First-principles data

[HSE06 hybrid DFT] interstitial H near the interface of SiO2 on Si(001) under 1.5% biaxial tension, host a-SiO2, depth from interface 1: 5.5 Å, bonded neighbors: 1 O at q = +1, 1 Si at q = -1 (remark: one site in one model): net spin moment (charge state -1) = 0.00 μB, length of the H atom's shortest bond, to Si (charge state -1) = 1.486 Å, intrinsic atomic orbital (IAO) charge of the H atom (charge state -1) = -0.22 e
[HSE06 hybrid DFT] near-interfacial V_O in an amorphous Al2O3/InGa3Zn2O8 bilayer, both layers amorphous, 4.0 Å from interface 2 in a-Al2O3, coordinated by 3 Al (remark: one site in one model): net spin moment (charge state +1) = 1 μB, shortest distance across the vacancy, Al-Al (charge state +1) = 3.02 Å, largest Hirshfeld spin of one atom, on Al (charge state +1) = 0.33 μB
[HSE06 hybrid DFT] near-interfacial V_O in an amorphous HfO2/InGa3Zn2O8 bilayer, both layers amorphous, 4.4 Å from interface 1 in a-HfO2, coordinated by 3 Hf (remark: one site in one model): net spin moment (charge state +1) = 1 μB, shortest distance across the vacancy, Hf-Hf (charge state +1) = 3.19 Å, largest Hirshfeld spin of one atom, on Hf (charge state +1) = 0.26 μB
[HSE06 hybrid DFT] interstitial C near the interface of SiO2 on the polar faces of 4H-SiC, 4.5 Å into the amorphous SiO2 from interface 2, the C face, (000-1), of 4H-SiC against SiO2, bonded to 1 O + 1 Si at charge +2, bonded to 1 O + 2 Si at charge -2 (remark: one site in one model): net spin moment (charge state +2) = 0.00 μB, length of the C atom's shortest bond, to O (charge state +2) = 1.109 Å, intrinsic atomic orbital (IAO) charge of the C atom (charge state +2) = 0.34 e